formula	space group	case	theory	remark	result
tetragonal germanium dioxide	-	N substitutional on O (N_O), charge 0, spin 1/2, about C2v symmetry, nucleus: Ge with 6 O at 1.88 to 1.91 Å, 4.35 Å from the atom with the most spin	PBEsol on HSE06 geometries	-	nuclear quadrupole coupling constant CQ of ⁷³Ge 12.4 MHz; local spin population from Voronoi analysis -0.001 electrons
α-quartz silica	-	B–Ge defect pair (B_Si–Ge_Si), charge +1, spin 1, about C1 symmetry, nucleus: Ge with 4 O at 1.71 to 1.79 Å, part of the defect, 3.55 Å from the atom with the most spin	DD-PBE0 on HSE06 geometries	HSE06, which gave the structure, may spread the hole too far	nuclear quadrupole coupling constant CQ of ⁷³Ge -37.3 MHz; local spin population from Voronoi analysis 0.000 electrons
alpha-Al2O3	R-3c	Ge on Al's site next to a vacancy of Al, charge -1, spin 1/2, about C1 symmetry, nucleus: Ge with 6 O at 1.84 to 1.95 Å, part of the defect, 5.46 Å from the atom with the most spin	DD-PBE0 on HSE06 geometries	-	nuclear quadrupole coupling constant CQ of ⁷³Ge -8.53 MHz; local spin population from Voronoi analysis 0.000 electrons
4H-silicon carbide	P6_3mc, #186	Ge–H defect pair (Ge_Si–H_i), 4H polytype, charge 0, spin 1/2, on the quasi-cubic site of Si, about Cs symmetry, nucleus: Ge with 4 C at 1.95 to 1.96 Å, part of the defect, 2.5 Å from the atom with the most spin	HSE	this charge is never the stable one	nuclear quadrupole coupling constant CQ of ⁷³Ge -1.87 MHz; quadrupolar asymmetry parameter ηQ 0.29; local spin population from Voronoi analysis 0.004 electrons; s-projected spin magnetization within the atom's PAW sphere 0.002 electrons; local p-channel spin population (PAW-sphere projection) 0.002 electrons